| compound | symmetry | system | theory | remark | result |
|---|---|---|---|---|---|
| pristine Ru(0001) | - | C atom (in C14H17Ru; bonded to H, 2 C and Ru, and to Ru of the surface; one of 2 alike) of the adsorbed product of the step Ru(EtCp)2 → C14H17Ru* + H* (Ru(EtCp)2 dissociates at a C-H bond of an ethyl's CH3), coverage 0.99 per nm² | r2SCAN ΔSCF on r2SCAN+rVV10 geometries | not checked against measurements; the product may have lower forms | C 1s XPS chemical shift vs. C bonded to H, 2 C and Ru in the free Ru(EtCp)2 molecule (non-hydrogen neighbours at 1.43, 1.43 and 2.18 Å), after addition of the work function of the adsorbate-free surface 0.39 eV; initial-state part of the C 1s shift (relative to C bonded to H, 2 C and Ru in gaseous Ru(EtCp)2, 1.43, 1.43 and 2.18 Å from its heavy neighbours, after adding the adsorbate-free surface's work function) 2.50 eV; final-state (screening) part of the C 1s shift (relative to C bonded to H, 2 C and Ru in gaseous Ru(EtCp)2, 1.43, 1.43 and 2.18 Å from its heavy neighbours, after adding the adsorbate-free surface's work function) -2.11 eV |
| amorphous In-Ga oxide (In:Ga = 1:1) | - | O atom (bonded to 2 In and 1 Ga; 3.59 Å from the defect) at an O vacancy (charge 0; the missing O was bonded to 2 In and 1 Ga; nearest metals Ga at 1.5 Å, In at 1.7 Å, In at 2.7 Å, Ga at 3.1 Å and Ga at 3.2 Å) | r²SCAN | such values missed their lab check; a learned potential made the glass | ¹⁷O QCC (C_Q) 4.41 MHz; EFG asymmetry parameter η 0.45 |
| vacancy-compensated Bi-doped ZrO2 (monoclinic, P21/c) with 18.8% Bi on cation sites and 4.69% vacancies on O sites | - | stress-free, one quasi-random Zr26Bi6O61 cell | DFT-LDA | not checked against measurements | tr(ε∞)/3 5.65 |
| Cu2O(100) with 5.6 bridging OH per nm² (a model of copper's native oxide), carrying the product of O-H* + Ru(PhEt)(Et-chd) → O-Ru(PhEt)(Et-chd·H)* | - | reaction Ru(PhEt)(Et-chd·H)* + H2 → Ru(Et-chd·H)(H2)* + PhEt, 1.43 nm² cell, gas at 10 Pa | transition-state theory on HSE06-D3(BJ)//r2SCAN+rVV10 | not checked against measurements; a lower path may exist; from a constrained structure, not a true saddle; with estimated vibrations | Arrhenius activation energy Ea with the adsorbed state as initial state, T = 250 °C 0.97 eV; log10[k(250 °C)/s⁻¹] for the adsorbed precursor state reacting 2.0; decadic logarithm of the reaction probability per incident molecule at 250 °C -10.0 |
| BeTe | F-43m | coherent twin boundary on (111), a rotation twin | LDA on r2SCAN geometries | not checked against measurements | fault energy per unit area 5.0 mJ/m² |
| Langmuir–Hinshelwood step Al(CH3)(a) + H(a) → Al(a) + CH4(a) on the Al-terminated (110) face of Al3Ti | - | - | optB88-vdW//rev-vdW-DF2 | the same calculation in rev-vdW-DF2 missed its lab check; a lower path, on which other bonds change too, may exist | activation barrier with respect to the separately adsorbed reactants 1.88 eV |
| bcc elemental sodium | - | r2SCAN structure | LAK | - | vF (Fermi-surface average) 11.2 ×10⁵ m/s |
| gas-phase reaction Ge(hmds)2 → Ge(hmds) + hmds | - | hmds: bis(trimethylsilyl)amido | ωB97M(2)//PBE0-D3(BJ) | not checked against measurements | bond-breaking enthalpy at 298 K 355.8 kJ/mol |
| a-SiO2 with 4.1 OH/nm² | - | reaction O-H* + (O)2Hf(NEtMe)2* → (O)3Hf(NEtMe)* + HNEtMe (later ligand exchange; following O-H* + Hf(NEtMe)4 → O-Hf(NEtMe)3* + HNEtMe and then O-H* + O-Hf(NEtMe)3* → (O)2Hf(NEtMe)2* + HNEtMe; the grafted Hf is bonded to two O of the surface), 1.45 nm² cell | HSE06-D3(BJ)//r2SCAN+rVV10 | not checked against measurements; one patch of a glass that a learned potential made | reaction energy including product desorption, at the best site found 0.25 eV |
| anatase TiO2 with 1 Ti replaced by Zn plus 1 Zn interstitial per 8 f.u. | - | lowest arrangement found, stress-free, space group P1, the ideal anatase cell's axes a ≤ b | DFT-LDA | the same calculation in PBEsol on the r2SCAN+rVV10 structure missed its lab check | aa component of the electronic dielectric tensor 6.60; ε∞ (E ∥ b) 6.32; high-frequency dielectric constant along c 5.98 |
| bare W(110) surface | - | HfCl4 adsorbed on a full inhibitor layer of 1,2-ethanedithiol (bound by ethanedithiol → C2H4* + 2 S* + H2; 2.0 per nm²), 1.48 nm² cell | transition-state theory on rev-vdW-DF2//r2SCAN+rVV10 | not checked against measurements; the inhibitors move aside, over an unknown barrier; with estimated vibrations | Ea(molecular desorption, 250 °C) in the Arrhenius rate law 0.86 eV; log10(k_des/s⁻¹) for molecular desorption at 150 °C 8.1; log10(k_des/s⁻¹) for molecular desorption at 250 °C 10.0; log10(k_des/s⁻¹) for molecular desorption at 350 °C 11.4 |
| Mo (molybdenum) | Im-3m, no. 229 | chlorine interstitial defect (Cl_i), most stable site, Cl next to 4 Mo | r²SCAN | rough, from a coarse k-mesh | relaxation volume 19.6 Å³ |
| TiSi2 | Fddd | La migration by the vacancy mechanism, on Si's site, paired with a vacancy of Si, axes a < b < c | RPBE on r2SCAN geometries | the same calculation in r2SCAN missed its lab check; may not be converged with the cell's size | activation energy for diffusion with a frozen-in vacancy concentration 0.23 eV |
| gas-phase reaction BH3(NHMe2) → BH3 + HNMe2 | - | - | a collision-limit estimate on CCSD(T)//PBE0-D3(BJ) | not checked against measurements | log₁₀ of the upper-bound high-pressure-limit rate coefficient in s⁻¹ at 200 °C 1.4; log₁₀ of the upper-bound high-pressure-limit rate coefficient in s⁻¹ at 300 °C 4.3; log₁₀ of the upper-bound high-pressure-limit rate coefficient in s⁻¹ at 400 °C 6.3 |
| diamond cubic elemental silicon | Fd-3m, no. 227 | hydrogen-zinc pair (H_i–Zn_Si), charge 0, spin 1/2, about C1 symmetry, nucleus: Si with 4 Si at 2.36 to 2.37 Å, 7.77 Å from the atom with the most spin | PBEsol on HSE06 geometries | probably depends on the cell's size | net unpaired spin inside the atomic Voronoi polyhedron 0.021 electrons |
| H interstitial in low-density amorphous InGaZnO4 (5.53 g/cm³) | - | 168-atom sample no. 3 | r2SCAN + transition-state theory | a learned potential made the glass; the activation energy is too high, to judge by measurements | log10(D [cm²/s]) (q = +1, T = 100 °C) -19.6; log10(D [cm²/s]) (q = +1, T = 200 °C) -15.9; log10(D [cm²/s]) (q = +1, T = 300 °C) -13.6; log10(D [cm²/s]) (q = +1, T = 400 °C) -11.9 |